Simulation summary

compound & symmetry & case & method & remark & result \\
\hline
Ca3 Nb1 O4 & Pm$\bar{3}$m, cubic & - & r²SCAN & doubtful & N(E) within ~0.4 eV of E$_{F}$ 0.407 states/eV per atom \\
Pt1 Se2 Te2 Ti1 & Pm, monoclinic & two-dimensional crystal, 2 layers & r2SCAN+rVV10 & - & N(E) within ~0.2 eV of E$_{F}$ 0.204 states/eV per atom \\